First-principles data

Compound & Space group & Case & Theory & Remark & Result \\
\hline
gas-phase dissociative ionization e⁻ + MgCl(NEtMe) → Mg(NEtMe)⁺ (rearranged) + Cl + 2 e⁻ & - & - & B2GP-PLYP-D3(BJ)//ωB97X-D3(BJ) & not checked against measurements & thermochemical threshold energy at 0 K 11.45 eV \\
GaP (F-43m) with Zn on 3.12% of the Ga sites (7.7×10²⁰ cm⁻³) & - & periodic array of neutral dopants, at the undoped r2SCAN lattice, no spin-orbit coupling & TASK on r2SCAN geometries & the same calculation in HSE06 missed its lab check & theoretical change in the band gap on doping (between the host-like band edges) -0.035 eV \\
amorphous indium gallium zinc oxide with an atomic ratio of In:Ga:Zn = 1:2:1 & - & O atom (bonded to 3 In and 1 Ga; 3.74 Å from the defect) at an O vacancy holding two H (charge 0; as two H on metals; the missing O was bonded to 2 Ga and 1 Zn; nearest metals Zn at 1.7 Å, Ga at 1.9 Å, Ga at 2.1 Å, Ga at 3.1 Å and Zn at 3.3 Å) & r²SCAN & such values missed their lab check; a learned potential made the glass & quadrupole coupling C_Q of ¹⁷O 1.64 MHz; field-gradient asymmetry η 0.69 \\
fluorinated w-ZnO(10$\bar{1}$0), 11.9 F nm⁻² & - & C atom (bonded to 3 H and Si; one of 3 alike) of intact adsorbed SiMe3Cl, coverage = 0.75/nm2 & HSE06 ΔSCF on r2SCAN+rVV10 geometries & not checked against measurements; the surface is metastable, as it has a lower form; at best metastable, as a reacted form is lower; a bond of the surface opens & core-level C 1s binding-energy shift (relative to C bonded to 3 H and Si in gaseous SiMe3Cl) 0.67 eV \\
the fifth transition state in the aqueous oxidation of the Si-H bond of SiF3-H by H2O2 with F⁻ & - & 3 further explicit waters, etchant at 1 mol/L, its parts already together, multistep oxidation; at this point: H-O forms, Si-H breaks and O-O breaks & B3LYP-D4/C-PCM & - & Si-H distance (bond to the leaving group) 1.554 Å; magnitude of the imaginary frequency 612 cm-1 \\
hydroxyl-covered (0001) face of alpha-Al$_2$O$_3$ bearing 15.3 bridged OH groups per square nanometre & - & C atom (in a molecule with no bond to the surface; bonded to 2 H, N and C) of intact adsorbed (3-aminopropyl)triethoxysilane, coverage = 0.73/nm2 & r2SCAN+rVV10 & - & shortest bond length C-H 1.09 Å; longest bond length C-H 1.10 Å; bond length C-N 1.46 Å; bond length C-C 1.53 Å; height above the adsorbate-free surface's top heavy atom 3.9 Å \\
amorphous oxide of In and Ga in the atomic ratio 2:1 & - & O atom (of a hydroxyl; neighbours In at 2.26 Å (which has 6 O), In at 2.32 Å (6 O); H at 0.973 Å; 0.97 Å from the defect) at interstitial H (charge +1; as a hydroxyl; nearest metals In at 2.5 Å, Ga at 2.6 Å, In at 2.6 Å, Ga at 2.8 Å and In at 2.8 Å) & r²SCAN & such values missed their lab check; a learned potential made the glass & quadrupole coupling C_Q of ¹⁷O -6.12 MHz; field-gradient asymmetry η 0.21 \\
diamond cubic Si & Fd-3m & Al on Si's site next to interstitial Fe, net spin 4 μB at charge +1 and 3 μB at charge 0 & DD-r2SCAN & - & mass-weighted displacement ΔQ between the charge states (+1/0) 1.73 amu^½ Å; largest displacement of an atom between the charge states (+1/0) 0.17 Å \\
TiN(001)/monoclinic HfO$_2$(010)/TiN(001) capacitor & - & Hf atom (bonded to 6 O at 2.04 to 2.37 Å and 1 N at 2.63 Å; 2.3 Å from the defect's centre; 2.7 Å into the monoclinic HfO2(010) from the electrode's outer plane) at an O vacancy (2.2 Å into the monoclinic HfO2(010) from the electrode's outer plane) in a stack & r²SCAN & one small model of the interface; the stack has a lower, rebuilt form & Bader charge of Hf (ground state) 2.38 e; gain of electrons on the atom with a core hole (in the bands within about 1 eV of the Fermi level) 0.42 \\
MgO & Fm-3m & Ga on Mg's site next to a vacancy of Mg, charge +1, spin 1, about C2v symmetry, nucleus: O with 6 Mg at 2.08 to 2.15 Å, 2.93 Å from the atom with the most spin, mean of 4 alike & HSE06 & - & net p spin on the atom (in its PAW sphere) 0.027 electrons \\
zinc-blende SiGe & F-43m & Ag on Si's site, an ordered alloy, charge -1, spin 1, about C3v symmetry, nucleus: Si with 4 Ge at 2.40 Å, 7.84 Å from the atom with the most spin, mean of 6 alike & HSE06 & the ground state is unsure & net spin on the atom (in its Voronoi cell) 0.017 electrons; net s spin on the atom (in its PAW sphere) 0.001 electrons; net p spin on the atom (in its PAW sphere) 0.007 electrons \\
amorphous Ga-Zn oxide (Ga:Zn = 2:1) & - & O atom (bonded to 2 Ga and 1 Zn; to 3 Ga and 1 Zn without the defect; 2.04 Å from the defect) at an O vacancy (charge +2; the missing O was bonded to 2 Ga and 1 Zn; nearest metals Zn at 1.7 Å, Ga at 2.2 Å, Ga at 2.6 Å, Ga at 3.1 Å and Zn at 3.1 Å) & r²SCAN & such values missed their lab check; a learned potential made the glass; includes a lasting rearrangement of the glass; the sign means little, as η is near 1 & quadrupole coupling C_Q of ¹⁷O 3.80 MHz; field-gradient asymmetry η 0.98 \\